First-principles data

At the r²SCAN level, an interstitial C atom in monoclinic zirconia [P21/c] (spin-polarized, total moment 0 μB at charge state +4 and 1 μB at charge state +3, not the lowest-energy structure but a metastable one at charge state +3) (remark: one charge is never the lowest (negative U); such barriers missed their lab check, and real ones can be far lower) shows a Marcus activation energy for electron capture by the defect in charge state +4 of 0.01 eV.
According to DD-r²SCAN, a F dopant on a C site in 3C-silicon carbide (spin-polarized, total moment 1 μB at charge state +2 and 0 μB at charge state +1) (remark: other motions may carry the capture; one vibration describes it poorly; such barriers missed their lab check, and real ones can be far lower) has a Marcus activation energy for electron capture by the defect in charge state +2 of 0.08 eV.
According to HISS, a defect pair of a Ba dopant on a Hf site and a F dopant on an O site in baddeleyite-type hafnium oxide (3-fold Hf-coordinated O site, mean distance 2.08 Å, total magnetic moment 0 μB for q = +1 and 1 μB for q = 0) (remark: a lower electronic state was found; one charge is never the lowest (negative U); the carrier changes its orbital on the way; such barriers missed their lab check, and real ones can be far lower) has a Marcus activation energy for electron capture by the defect in charge state +1 of 0.06 eV.
At the DD-r²SCAN level, a defect pair of substitutional N and substitutional S in silicon-I (spin-polarized, total moment 0 μB at charge state +1 and 1 μB at charge state 0) (remark: depends on the cell's size; such barriers missed their lab check, and real ones can be far lower) shows a Marcus activation energy for electron capture by the defect in charge state +1 of 0.19 eV.
According to DD-r²SCAN, a Ti vacancy defect in tetragonal strontium titanate (spin-polarized, total moment 1 μB at charge state -1 and 0 μB at charge state -2, not the lowest-energy structure but a metastable one at charge state -1) (remark: one charge is never the lowest (negative U); depends on the cell's size; may include a distortion of the host itself; from an extrapolated curve; such barriers missed their lab check, and real ones can be far lower) has a Marcus activation energy for electron capture by the defect in charge state -1 of 0.33 eV, a classical thermal barrier for hole capture from the 1D configuration-coordinate model, starting charge state -2 of 0.10 eV and an activation barrier for capture of a hole at charge -2, Marcus model of 0.12 eV.
At the DD-r²SCAN level, a S dopant on an O site in ordered Hf0.5Zr0.5O2 [Pc] (O position, neighbour shell 2 Hf + 1 Zr averaging 2.11 Å, spin moment 1 μB at q = +3, 0 μB at q = +2, metastable at q = +2) (remark: one charge is never the lowest (negative U); the carrier changes its orbital on the way; the host also self-traps holes; such barriers missed their lab check, and real ones can be far lower) shows an activation barrier for capture of a hole at charge +2, Marcus model of 0.01 eV.
According to HISS, interstitial W in alpha-Al2O3 [R-3c] (net spin 1 μB at charge +5 and 0 μB at charge +4) (remark: one charge is never the lowest (negative U); the same atoms are lower as another defect; it has rearranged away from the named sites; a lower electronic state was found; an unsure charge correction; one vibration describes it poorly; such barriers missed their lab check, and real ones can be far lower) has a Marcus activation energy for electron capture by the defect in charge state +5 of 2.36 eV, a classical thermal barrier for hole capture from the 1D configuration-coordinate model, starting charge state +4 of 0.55 eV and an activation barrier for capture of a hole at charge +4, Marcus model of 0.32 eV.